Compound & Symmetry & Case & Method & Remark & Result \\
\hline
corundum (Al$_2$O$_3$) & - & Fe at the Al position ($\mathrm{Fe_{Al}}$), net spin 4 μB at charge -1 and 3 μB at charge -2 & HISS & such values missed their lab check & vertical defect-to-conduction-band transition energy, initial charge -2 2.47 eV; vertical emission energy for radiative capture of a hole by the defect in charge state -2 6.98 eV; vertical optical ionization energy, hole to the valence band, initial charge state -1 9.41 eV \\
β-Ga$_2$O$_3$ & - & interstitial N atom ($\mathrm{N_{i}}$), net spin 1 μB at charge +2 and 2 μB at charge +1, in a metastable form at charge +2 & hybrid DFT (HSE06) & the host also self-traps holes; such energies were too low in their lab check & vertical optical ionization energy, hole to the valence band, initial charge state +2 3.13 eV \\
monoclinic HfO2 & P21/c & Au on Hf's site, net spin 1 μB at charge -4 and 0 μB at charge -5 & DFT (r2SCAN) & it has rearranged away from the named sites; one charge is never the lowest (negative U); an unsure charge correction; such energies were too low in their lab check & vertical defect-to-conduction-band transition energy, initial charge -5 2.29 eV \\
4H-SiC & - & Ti at the Si position ($\mathrm{Ti_{Si}}$), on the quasi-cubic site of Si, net spin 0 μB at charge 0 and 1 μB at charge -1 & hybrid DFT (HSE06) & such energies were too low in their lab check & vertical defect-to-conduction-band transition energy, initial charge -1 0.55 eV; vertical emission energy for radiative capture of a hole by the defect in charge state -1 2.59 eV \\
ZnGaInO$_4$ & #10 & O-site vacancy paired with an interstitial H atom ($\mathrm{V_{O}}$–$\mathrm{H_{i}}$), with its cations ordered, on the O site with 3 In + 1 Zn neighbours at a mean 2.12 Å, net spin 1 μB at charge +2 and 0 μB at charge +1, in a metastable form at charge +1 & DFT (r2SCAN) & one charge is never the lowest (negative U); the pair isn't bound at some charges; such energies were too low in their lab check & vertical defect-to-conduction-band transition energy, initial charge +1 1.68 eV; vertical emission energy for radiative capture of a hole by the defect in charge state +1 0.11 eV \\
bixbyite In2O3 & Ia-3 & vanadium (V, which isn't a vacancy) on In's site, on the In site with 6 O neighbours at a mean 2.19 Å, net spin 1 μB at charge +1 and 2 μB at charge 0 & DFT (r2SCAN) & one charge would lose its carrier to a band; such energies were too low in their lab check & vertical defect-to-conduction-band transition energy, initial charge 0 0.63 eV \\
β-Si$_3$N$_4$ & #176 & N-site vacancy ($\mathrm{V_{N}}$), on the N site with 3 Si neighbours at a mean 1.74 Å, net spin 1 μB at charge -2 and 0 μB at charge -3 & hybrid DFT (HSE06) & such energies were too low in their lab check & vertical defect-to-conduction-band transition energy, initial charge -3 1.42 eV; vertical emission energy for radiative capture of a hole by the defect in charge state -3 4.34 eV \\
monoclinic ZrO2 & P21/c & Te on O's site, on the O site with 3 Zr neighbours at a mean 2.09 Å, net spin 0 μB at charge 0 and 1 μB at charge -1 & DFT (r2SCAN) & such energies were too low in their lab check & vertical defect-to-conduction-band transition energy, initial charge -1 0.74 eV \\
wurtzite GaN & - & Ge at the Ga position paired with an interstitial H atom ($\mathrm{Ge_{Ga}}$–$\mathrm{H_{i}}$), net spin 0 μB at charge +2 and 1 μB at charge +1, in a metastable form at charge +2 & hybrid DFT (HSE06) & one charge is never the lowest (negative U); the pair isn't bound at some charges; such energies were too low in their lab check & vertical defect-to-conduction-band transition energy, initial charge +1 2.24 eV; vertical emission energy for radiative capture of a hole by the defect in charge state +1 0.97 eV \\
diamond cubic Si & #227 & Al–vacancy pair ($\mathrm{Al_{Si}}$–$\mathrm{V_{Si}}$), net spin 2 μB at charge -1 and 1 μB at charge -2 & HISS & the spin is unsure; it has rearranged away from the named sites; such values missed their lab check & vertical defect-to-conduction-band transition energy, initial charge -2 0.38 eV; vertical emission energy for radiative capture of a hole by the defect in charge state -2 1.04 eV \\
α-quartz SiO$_2$ & - & Ge at the Si position ($\mathrm{Ge_{Si}}$), net spin 0 μB at charge 0 and 1 μB at charge -1 & HISS & the same atoms are lower as another defect; such values missed their lab check & vertical defect-to-conduction-band transition energy, initial charge -1 3.83 eV; vertical emission energy for radiative capture of a hole by the defect in charge state -1 5.15 eV \\
HfZrO4 & Pc & Ga on Hf's site, net spin 0 μB at charge -1 and 1 μB at charge -2 & HISS & one charge is never the lowest (negative U); such values missed their lab check & vertical defect-to-conduction-band transition energy, initial charge -2 1.90 eV \\
w-AlN & - & N-on-Al antisite defect ($\mathrm{N_{Al}}$), net spin 1 μB at charge -1 and 2 μB at charge -2 & HISS & such values missed their lab check & vertical defect-to-conduction-band transition energy, initial charge -2 4.43 eV; vertical emission energy for radiative capture of a hole by the defect in charge state -2 2.19 eV \\